Calculated properties

At the DFT (r2SCAN) level, the (11-20) TiSiC2 surface [P3m1] shows a workfunction of 4.70 eV. According to r2SCAN+rVV10, the (101) LaOsGe3 surface [I4mm] has a surface energy of 1.51 J m⁻².